## RbNaZnTe2 (space group C2/m)
r²SCAN+rVV10 results
formation energy from the elements: -0.90 eV per atom

## Li1 Na1 Tl1 (space group Cmcm, No. 63)
r2SCAN results
formation energy from the elements: -0.17 eV per atom

## ZrZnAl2 (space group P42/mmc)
r2SCAN results
formation energy from the elements: -0.52 eV per atom

## Cs2Cu2SnO4 (space group C2)
r2SCAN results
formation energy from the elements: -1.22 eV per atom

## Rb2 Sn1 Te4 Zr1 (space group C2/c, No. 15)
r²SCAN+rVV10 results
formation energy from the elements: -0.97 eV per atom

## Al1 Au1 Zn1 (space group F-43m, No. 216)
r2SCAN results
formation energy from the elements: -0.31 eV per atom

## Be3 Li2 Te4 (space group P-4m2, No. 115)
r²SCAN+rVV10 results
formation energy from the elements: -0.60 eV per atom

## Li19 Nb3 Ru2 Te6 (space group P4mm, No. 99)
PBEsol results
formation energy from the elements: -0.60 eV per atom

## K1 Te2 Y1 (space group R-3m, No. 166)
HSE06 results
formation energy from the elements: -1.62 eV per atom

## Th2Al (space group I4/mcm)
r2SCAN results
formation energy from the elements: -0.26 eV per atom

## Cu2 Ga1 Ti1 (space group Fm-3m, No. 225)
r²SCAN+rVV10 results
formation energy from the elements: -0.28 eV per atom

## BaSi2O5 (space group Pmn21), no spin
r2SCAN results
formation energy from the elements: -3.17 eV per atom
expt.: BaSi2O5 (Pnma): formation enthalpy = -2553.1 kJ/mol (298 K)